DFT results

At the one-shot HSE06 on r2SCAN+rVV10 orbitals and geometries level, a free-standing (100) film of 6 cation layers cut from brookite (Pbca) TiO2 (indexed on a 9.2 × 5.4 × 5.1 Å cell, with 1 × (O added as a peroxide) on each face per 28 Å² cell) (remark: not checked against measurements; these methods wrongly put other TiO2 phases below rutile) shows a ΔE vs. bulk rutile (P42/mnm) + free O$_{2}$ at 0 K of 351.8 meV per cation and an E$_{bulk}$(parent crystal) − E$_{bulk}$(rutile, P42/mnm) of -42.7 meV per cation. According to optB88-vdW//rev-vdW-DF2, scission of chemisorbed CH$_{3}$N into adsorbed CH$_{2}$N and adsorbed H on CsCl-type RuSi(110) with Ru/Si termination (remark: the same calculation in rev-vdW-DF2 missed its lab check) has an activation energy (E$_{a}$) relative to the adsorbed reactant state of 0.97 eV. At the r2SCAN on r2SCAN+rVV10 geometries level, the reaction Na-O + H2O → Na-OH + H-O of one molecule with one Na-O bond in Na$_{2}$Si$_{2}$O$_{5}$ (amorphous) (at one 2.33 Å bond picked as typical, with the attacked Na bonded to 5 O, and the leaving O to 1 Si and 3 Na at angles of 94°, 101° and 113° to the bond) (remark: barely checked against measurements; a learned potential made the glass; other bonds change too; probably about 0.2 eV too low, to judge by coupled cluster on molecules; the search is unsure in glasses with a metal; the attacked bond doesn't fully break) shows a transition-state energy relative to the gas-phase molecule and pristine glass of 0.70 eV and an activation barrier ΔE‡ referenced to the molecule's most stable precursor state at the bond of 1.41 eV. According to r2SCAN+rVV10, a full inhibitor layer of butylphosphonic acid (bound by BuPO3H2 + OH* → PC4H10O3* + H2O) on amorphous HfO$_{2}$ with 6.7 OH/nm² (1.19 nm² cell, 3.3 molecules per nm²) (remark: one patch of a glass that a learned potential made; sensitive to the site; some protons have moved) has a diameter of the largest hole left once the weakest-bound molecule is removed of 3.3 Å, a covered area fraction (van der Waals spheres) of 0.93, a largest opening diameter of 1.6 Å and an average layer height above the surface, taken at the molecules' uppermost atoms of 5.3 Å. At the CCSD(T)//ωB97X-D3(BJ) level, the gas-phase dissociation AlH3(NMe3) → AlH2(NMe3) + H (remark: not checked against measurements) shows an energy required to break the bond at T = 0 K of 3.76 eV. At the DFT-PBEsol level, the band of the bend of SiH bonded to three Si (2 modes per cell) at the reacting site after the step PH3(g) → PH2* + H* (at the two atoms of one dimer (bare Si and bare Si)) on clean Si(001)-2×1 (2.4 nm² cell) (remark: not checked against measurements; the product may have lower forms; rough, from few k-points) shows a sum of the two in-plane components of the infrared intensity per cell of 800 km/mol. According to hybrid DFT (HSE06), a B atom occupying a Si lattice site paired with an Al atom occupying a Si lattice site (BSi–AlSi) in alpha-quartz SiO$_{2}$ (charge -1, spin 1/2, about C1 symmetry, nucleus: O with 1 B at 1.44 Å and 1 Si at 1.59 Å, 2.35 Å from the atom with the most spin) (remark: HSE06, which gave the structure, may spread the hole too far) has a smallest-magnitude principal value of the ¹⁷O hyperfine tensor of 6.28 MHz, a ¹⁷O HFC principal value A$_{ii}$ (second largest in magnitude) of 6.82 MHz, a ¹⁷O HFC principal value A$_{ii}$ (greatest in magnitude) of -21.1 MHz and a core-polarisation term of the isotropic ¹⁷O HFCC of 7.44 MHz. According to DFT-PBEsol, the junction with 6 atomic layers of NaCl-type TiN(001) sandwiched between bcc Mo(110) electrodes (listed from the bottom up, matched at 7:5:7 surface cells, strained by up to 2.6%, each crystal's close-packed rows turned from the last one's by 9° then 9°) (remark: the same calculation in r2SCAN missed its lab check; an idealized interface) has a W$_{ad}$ between the TiN and the upper Mo of 2.89 J/m2. At the CCSD(T)//PBE0-D3(BJ) level, the gas-phase reaction AgH → Ag + H (remark: not checked against measurements) shows a BDE_298 of 229.2 kJ/mol. According to DFT (r2SCAN), a N antisite on the Ga site (NGa) in wurtzite GaN (charge +1, C3v symmetry, local vibrational mode: the 2nd highest of 5, mainly a stretch of N-N, degenerate, in a phonon gap) (remark: its lab check passed, but had no case like this) has a Δω$_{harm}$ (¹⁴N → ¹⁵N at the defect N) of -2.8 cm-1 and a Δω$_{harm}$ (¹⁴N → ¹⁵N, one N at 1.51 Å from the defect N) of -6.1 cm-1. According to hybrid DFT (HSE06), nitrogen substituting for oxygen in amorphous InGaZnO$_{4}$ generated with a cooling rate of 270 K/ps (at an O site originally bonded to Ga at 1.83 Å, Ga at 1.99 Å, In at 2.21 Å, In at 2.45 Å, Fermi level at the conduction band minimum, against ½N2 and ½O2) (remark: a learned potential made the glass; not checked against measurements, and a related check on crystals missed; a single hole may be bound too weakly; one site in one model; may include the glass's own relaxation) has a charged-state formation energy (q = 0) of 4.82 eV. According to HSE06-D3(BJ)//r2SCAN+rVV10, the reaction O-H* + hexyne → O-(hexyne·H)* (hexyne = 3-hexyne) on amorphous Al2O3 with 7.2 OH per nm² (1.11 nm² cell) (remark: r2SCAN+rVV10 missed its lab check on barriers; a lower path may exist; one patch of a glass that a learned potential made; the slab has a lower form) has an apparent activation energy relative to the separated reactants of 1.06 eV. According to r2SCAN+rVV10, polar orthorhombic (Pca21) HfO$_{2}$ with Si on 6.25% of the cation sites (stress-free, one quasi-random Hf30Si2O64 cell) has an average transverse effective charge Z*$_{T}$ of Si of 4.36 e, an average transverse effective charge Z*$_{T}$ of Hf of 5.18 e and an average transverse effective charge Z*$_{T}$ of O of -2.56 e. According to RPBE ΔSCF on r2SCAN+rVV10 geometries, a P atom (in HP; bonded to H, and to 3 Rh of the surface) of reacted PH3 (split into HP (on Rh) and 2 × H (on Rh)) on pristine Rh(111) (coverage 1.01 per nm²) (remark: not checked against measurements; other products may be lower) has a phosphorus 2p3/2 core-electron binding energy shift (ΔCEBE) from P bonded to 3 H in gaseous PH$_{3}$, after addition of the work function of the surface without adsorbate of -2.73 eV. According to DFT (r2SCAN), Os on Si's site in beta-Si3N4 (P63/m) (net spin 1 μB at charge -3 and 2 μB at charge -4) (remark: one charge is never the lowest (negative U); the spin is unsure; an unsure charge correction; such values missed their lab check) has a PL FWHM (0 K, hole capture, initial charge -4) of 0.53 eV. According to DFT (LDA), wurtzite AlN with Be on 4.17% of the cation sites and O on 4.17% of the anion sites (stress-free, one quasi-random Al46Be2N46O2 cell, single domain) (remark: not checked against measurements) has a piezoelectric tensor component e$_{33}$ of 1.68 C/m2, a piezoelectric tensor component e$_{31}$ of -0.58 C/m2, a piezoelectric tensor component e$_{15}$ of -0.31 C/m2 and a thin-film piezoelectric stress constant e31,f (clamped) of -1.08 C/m2.